DFT results

* reaction Ti(CH3CH(CH3)O)2* + H* → Ti(CH3CH(CH3)O)* + CH3CH(CH3)OH* on Al-terminated γ-TiAl(110): optB88-vdW//rev-vdW-DF2 (remark: this method puts whole depositions too far uphill) ΔrE for separately adsorbed species 2.09 eV
* one Pt atom filling a single Ta vacancy 1.3 Å beneath the Al-terminated (110) facet of Al3Ta: rev-vdW-DF2 h_Pt above the clean-surface top atomic plane -1.44 Å, Pt displacement from the ideal lattice site 0.18 Å, minimum Pt–Al interatomic distance 2.51 Å, net charge on platinum (Bader partitioning) -2.54 e, Δr_max (host atoms) 0.18 Å
* LiRuIn2 (space group Fm-3m), (110)-oriented single crystal, current direction [1-10], completely diffuse boundary scattering at the surfaces: r²SCAN + a Boltzmann size-effect model (remark: not checked against measurements; its bulk resistivity comes from a calculation that missed its lab check) resistivity of a 5 nm wide square wire at 295 K 29.9 μΩ cm, resistivity of a 10 nm wide square wire at 295 K 20.5 μΩ cm, resistivity of a 20 nm wide square wire at 295 K 15.7 μΩ cm
* isolated neutral Y–Xe atom pair, spin-polarized (unrestricted), lowest state found: scalar-relativistic r²SCAN expectation value of S² at a separation of 2.4 Å 1.24, expectation value of S² at a separation of 2.6 Å 1.26, expectation value of S² at a separation of 2.8 Å 1.26, expectation value of S² at a separation of 3 Å 1.26, expectation value of S² at a separation of 3.25 Å 1.24, expectation value of S² at a separation of 3.5 Å 1.23
* V2B3 (space group Cmcm), (100) top surface, current along [001], single crystal with fully diffuse surfaces: r²SCAN + a Boltzmann size-effect model (remark: not checked against measurements; its bulk resistivity comes from a calculation that missed its lab check) resistivity of a 5 nm wide square wire at 295 K 25.8 μΩ cm, resistivity of a 10 nm wide square wire at 295 K 18.0 μΩ cm, resistivity of a 20 nm wide square wire at 295 K 14.0 μΩ cm
* gaseous SiF3(NHMe)⁻, doublet, anion of: trifluoro(methylamino)silane: ωB97X-D3(BJ) (remark: the ion is at best metastable) zero-point vibrational energy 1.692 eV
* isolated neutral Y–Au atom pair, lowest-energy electronic state found: scalar-relativistic r²SCAN energy of the next electron configuration found above the lowest at 1.8 Å separation 0.07 eV, energy of the next electron configuration found above the lowest at 2 Å separation 0.25 eV, energy of the next electron configuration found above the lowest at 2.2 Å separation 0.26 eV
* the aqueous cleavage of the Si-O bond of SiF2-O in the ring SiF2O(SiH2O) (a cluster model of strained SiO2) by HF, 3 further explicit waters, etchant at 1 mol/L, associative path: PBE0-D3(BJ)/SMD//B3LYP-D4 (remark: this method missed its lab check) ΔG of the product complex vs. separated reactants (25 °C) -98.8 kJ mol⁻¹
* α-cristobalite SiO2(101) with 4.9 single Si-OH groups per nm², reaction O-WF5* + GeH4 → O-WHF4* + GeH3F (ligand swap with a co-reactant; following O-H* + WF6 → O-WF5* + HF; the grafted W is bonded to one O of the surface), 1.63 nm² supercell: RPBE//r²SCAN+rVV10 (remark: not checked against measurements) activation barrier relative to the adsorbed state 1.61 eV, apparent activation energy (TS relative to the separated reactants) 1.80 eV, energy barrier of the reverse surface reaction, from adsorbed products 0.33 eV, effective energy barrier including the desorption step (largest climb from any state to any later state) 1.80 eV
* glassy Ga2O3, O atom (bonded to 3 Ga; 3.73 Å from the defect) at interstitial H (charge -1; as a hydroxyl; nearest metals Ga at 2.6 Å, Ga at 2.6 Å, Ga at 2.8 Å, Ga at 2.9 Å and Ga at 3.1 Å): LAK on r²SCAN geometries (remark: such values missed their lab check; a learned potential made the glass; metals trap two of the electrons, and in HSE06 such forms are almost never as stable as charge +1; includes a lasting rearrangement of the glass) electric quadrupole coupling constant C_Q of the O-17 nucleus 5.13 MHz
* amorphous Si3N4 with 4.3 NH2 and 4.3 NH per nm², carrying the product of Ru(tmm)(CO)3 → Ru(tmm)(CO)2* + CO, reaction Ru(tmm)(CO)2* + H2 → Ru(tmm)(CO)(H2)* + CO, 1.16 nm² cell, gas at 10 Pa: transition-state theory on optB88-vdW//r²SCAN+rVV10 (remark: not checked against measurements; a lower path may exist; its edge-sharing tetrahedra may be unusually reactive; one patch of a glass that a learned potential made; the slab has a lower form; with estimated vibrations) base-10 logarithm of the per-site net rate in s⁻¹ at 150 °C, assuming no competing reactions -17.3, base-10 logarithm of the per-site net rate in s⁻¹ at 250 °C, assuming no competing reactions -13.3, base-10 logarithm of the per-site net rate in s⁻¹ at 350 °C, assuming no competing reactions -10.5, base-10 logarithm of the per-site net rate in s⁻¹ at 450 °C, assuming no competing reactions -8.5
* bare (100) face of TiN, reaction Ru(PhEt)(Et-chd) → Ru(PhEt)* + Et-chd* (Ru(PhEt)(Et-chd) = (1-ethyl-1,4-cyclohexadiene)(ethylbenzene)ruthenium) at a full inhibitor layer of pyridine (bound by pyridine → C5H4N* + ½ H2; 4.5 per nm²), surface cell area 1.78 nm²: optB88-vdW//r²SCAN+rVV10 (remark: not checked against measurements; a structure isn't fully relaxed; a surface atom is drawn up, over an unknown barrier; from a constrained structure, not a true saddle) apparent barrier (transition state vs. separated reactants) 6.17 eV, change in transition-state energy due to the inhibitor (inhibited − uninhibited, most favorable site on each) 6.19 eV
* the gas-phase dissociative electron attachment e⁻ + HNsBu2 → CH3CH2CHNHCH(CH3)CH2CH3 + CH3⁻, parent molecule: di-sec-butylamine: r²SCAN-D4//ωB97X-D3(BJ) (remark: not checked against measurements) 0 K thermochemical threshold energy 3.15 eV
* gas-phase reaction Fe(dmamp)3 → Fe(dmamp)2 + dmamp, dmamp: 1-dimethylamino-2-methyl-2-propoxo: a collision-limit estimate on ωB97M(2)//PBE0-D3(BJ) (remark: not checked against measurements; a ground state's spin is unsure) upper-bound log10 k(p→∞) at 200 °C, with k in s⁻¹ -7.4, upper-bound log10 k(p→∞) at 300 °C, with k in s⁻¹ -2.3, upper-bound log10 k(p→∞) at 400 °C, with k in s⁻¹ 1.3
* aqueous cleavage of the B-O bond of B(OH)2-OPO(OH)2 (a cluster model of borophosphosilicate glass) by water, neat H₂O, associative path, 3 added explicit H₂O: LC-ωPBE-D3(BJ)/SMD//B3LYP-D4 (remark: this method missed its lab check) overall free-energy barrier ΔG‡ (25 °C, largest climb from the reactants or any earlier minimum) 25.8 kJ mol⁻¹, log10 k (Eyring, per bond, k in s⁻¹, 25 °C, pure water) 8.3
* (Al, Cl) co-doped rutile TiO2 with 2 Al replacing Ti and 2 Cl replacing O in 8 formula units, lowest-energy ordering found, stress-free Cm structure, ideal rutile setting with a ≤ b, clamped single-domain response at 0 K: DFT-PBEsol (remark: the same calculation in r2SCAN+rVV10 missed its lab check; the cell is polar, so this may be a frozen ferroelectric's response; undoped rutile TiO2 comes out much too soft) static relative permittivity εr (lowest principal value) 18.9, intermediate principal value of the static permittivity tensor 37.6, highest principal value of the static permittivity tensor 44.9
* Rh-on-Rh(111) thermal ALD (pulse sequence: Rh(acac)3, O3, H2), doses: 10 Pa for 2 s then 100 Pa for 10 s then 100 Pa for 10 s, with 5 s purges, acac: acetylacetonate: a mean-field microkinetic model on r²SCAN+rVV10//rev-vdW-DF2 (worse than guessing on published processes) (remark: this model missed its lab check; the model has no sink for the precursor's carbon, so any that stays limits growth; the slab's lower magnetic state isn't used) lower limit of the ALD temperature window (scanned from 50 to 400 °C) 150 °C
* CuAu-type InGaAs2, arsenic self-interstitial (As_i), In and Ga in alternate (001) planes (the real alloy is mostly random), charge +1, atom: Ga with 3 As at 2.33 to 2.39 Å, part of the defect: PBEsol ΔSCF on r²SCAN geometries (remark: such values missed their lab check, which had only other elements; one k-point can split like atoms by about 0.3 eV) Ga 2p BE shift vs. pristine crystal 0.36 eV
* H-covered silicon (001) surface with 2×1 periodicity, apart from the reaction site, containing one subsurface As atom just under the reaction site, reaction SiH2Cl2(g) → SiH2Cl* + Cl* (dissociative adsorption) at the two atoms of one dimer (bare Si and bare Si), 2.36 nm² supercell: RPBE//r²SCAN+rVV10 (remark: not checked against measurements) adsorption energy prior to reaction, negative for binding 0.24 eV, reaction energy with the separated reactants as the zero of energy, to the product -0.79 eV
* otherwise H-terminated Si(110), band of the symmetric Si-H stretch of SiH3 bonded to Si (one mode per cell) at the reacting site before the step SiH3* → SiH* + H2(g) (at two bonded surface atoms (Si-SiH3 and Si-H)), 1.3 nm² surface cell: rev-vdW-DF2 average length of the bonds undergoing the stretching vibration 1.499 Å
* 4H-SiC (space group P63mc), silicon vacancy defect (VSi), 4H polytype, charge -1, spin 3/2, on the hexagonal site of Si, about C3v symmetry, nucleus: C with 3 Si at 1.83 Å, with the most spin, mean of 4 alike: PBEsol on HSE06 geometries ¹³C isotropic hyperfine parameter a_iso 36.4 MHz, ¹³C anisotropic hyperfine parameter b (A∥ = a + 2b) 15.5 MHz, net spin within the atom's Voronoi cell 0.550 electrons
* corundum (Al2O3), complex of an oxygen vacancy defect and gallium incorporated on the aluminum sublattice (VO–GaAl), charge +2, atom: O with 1 Ga at 1.89 Å and 3 Al at 1.90 to 2.00 Å, 1.9 Å from the defect: HSE06 ΔSCF on r²SCAN geometries (remark: such values missed their lab check) O 1s BE shift vs. pristine crystal 1.14 eV
* In-Ga-Zn oxide (amorphous, 1:3:6 metal atomic ratio), Ga atom (bonded to 4 O at 1.80 to 1.87 Å) (the highest in coupling of 4 such), quenched, defect-free, sample ID 3: HSE06 on r²SCAN geometries (remark: such values missed their lab check; a learned potential made the glass) gallium-71 quadrupolar coupling C_Q 20.0 MHz
* Zr-doped InGaZnO4 (R3m, 11.1% of Ga sites substituted, 1.4×10²¹ cm⁻³), non-SOC calculation, crystal with distinct Ga and Zn layers, ordered array of charge-neutral dopants, undoped lattice constants from r2SCAN: LAK on r²SCAN geometries (remark: not checked against measurements) doping-induced valence band edge shift (aligned at the host cores) -0.055 eV, Bloch character retained by the valence band edge 96 %, Zr contribution to the valence band maximum 0.2 %, ΔE_CBM (doped minus undoped, host cores aligned) 0.074 eV, spectral weight PKm(k) of the conduction band edge state 96 %, percentage contribution of zirconium to the conduction band minimum (CBM) 0.9 %
* a-InGaZnO4 (low density, 5.24 g/cc), O atom (of a hydroxyl; neighbours In at 2.13 Å (which has 5 O), In at 2.19 Å (6 O); H at 0.987 Å; 0.99 Å from the defect) at interstitial H (charge +1; as a hydroxyl; nearest metals In at 2.6 Å, In at 2.6 Å, In at 2.9 Å, Ga at 3.1 Å and In at 3.1 Å): HSE06 ΔSCF on r²SCAN geometries (remark: a learned potential made the glass; without the cell's charged background, about 0.2 eV higher per unit of positive charge) O 1s XPS binding energy shift vs. the mean over O atoms in the defect-free film 0.96 eV
* the reaction Ta(N(CH3)2)(NH)* + H* → Ta(NH)* + HN(CH3)2* on N-terminated ε-TaN(10-11): RPBE//rev-vdW-DF2 (remark: the saddle is only one stage's, and another may be higher; DFT didn't follow the whole path) reaction barrier referenced to the separately adsorbed reactants 2.00 eV
* clean copper (100) surface, ordered monolayer of the phosphonic acid C12H11O3P (R-PO(OH)2 → RPO3H* + ½ H2, R = biphenyl-4-yl), grafting density 5.26 molecules/nm², 2 per simulation cell: rev-vdW-DF2 (remark: not checked against measurements) work function of the surface without the monolayer 4.81 eV
* interstitial O in a stack of orthorhombic Hf0.5Zr0.5O2 between TiN(111) electrodes, 2.6 Å inside the electrode from interface 1, 6.3×10¹³ per cm²: hybrid DFT (HSE06) (remark: one site in one model; only metastable here; run without spin) Bader charge of the O atom -1.24 e
* electron-induced dipolar dissociation of gaseous Ge(NH2)3 into Ge(NH2)2⁺ and NH2⁻: r²SCAN-D4//ωB97X-D3(BJ) (remark: not checked against measurements) 0 K thermochemical threshold energy 9.45 eV
* gas-phase oxidative addition Rh(MeCp) + HI → RhH(MeCp)I: ωB97X-D3(BJ) product I-H distance for the bond that was broken 2.86 Å, MBO of the broken I–H bond in the product 0.03, length of the new rhodium–iodine bond in the reaction product 2.54 Å, MBO of the newly formed Rh–I bond in the product 0.97, length of the new rhodium–hydrogen bond in the reaction product 1.56 Å, MBO of the newly formed Rh–H bond in the product 0.89
* Ir(CH2CHCH)(CO)3 adsorbed on Si-terminated IrSi(011) (axes b < a < c): rev-vdW-DF2 (remark: some starts fell apart, so it may be short-lived) shortest Ir(adsorbate)–Ir(surface) bond length 2.80 Å, shortest C–Si bond length between adsorbate and surface 2.00 Å, shortest C–Ir bond length between adsorbate and surface 1.97 Å, largest Ir-C bond length inside the adsorbate 2.30 Å, maximum C–C bond distance in the adsorbate 1.45 Å, largest C-O bond length inside the adsorbate 1.19 Å
* gaseous MoO2F, name: fluorodioxomolybdenum: ωB97M-V//ωB97X-D3(BJ) ΔE for cation relaxation from the neutral equilibrium structure -0.32 eV, E(anion, optimized) − E(anion, neutral geometry) -0.20 eV